Computed values

Ga2TeSe (P-3m1), sheet, 3 layers by PBE+D3(BJ) (remark: doubtful) => conduction band minimum below the vacuum level 4.2 eV
ordered InP0.5Sb0.5, (11-20)-oriented slab, about 9 Å thick ({110} on the underlying cubic axes), with Bi for the outermost Sb by PBE+D4 => conduction band minimum below the vacuum level 3.8 eV
ordered GaP0.5As0.5, (100)-oriented slab, about 8 Å thick ({11-20} on the underlying hexagonal axes), with Sb for the outermost As by revPBE => conduction band minimum below the vacuum level 3.6 eV
(001) monoclinic Cd2P3I surface (C2/c), 11.1 Å film by DFT-r2SCAN (remark: doubtful: a missing or small moment may come from starting with too little spin, or none) => conduction band minimum below the vacuum level 5.0 eV